DFT results

crystal; symmetry; method; result
PtAu2Zn7; P3m1; r²SCAN; "width of hyperbolic range 0.00 eV; mean interband ε2 from 800 to 2500 nm 50"
BaMgZnGa; R3m; r²SCAN; "interband ε2 (3 eV) 8.8; interband ε2 (5 eV) 4.1"